Calculated properties

* Na2LiNi3O6 in P-1, (001) surface, 6.2 Å film: GGA-PBEsol net moment 0.25 μB/atom
* ordered Ga0.5Al0.5As0.5P0.5 in I2_12_12_1: GGA-PBE lattice constant a 5.628 Å, lattice constant b 5.628 Å, lattice constant c 11.21 Å
* ordered Ga0.6Al0.4P0.8As0.2 in R3m: GGA-PBE energy of formation -0.49 eV/atom
* PbSi5Ge6 in P3m1: WC density of states within about 0.4 eV of the Fermi level 0.119 states/eV per atom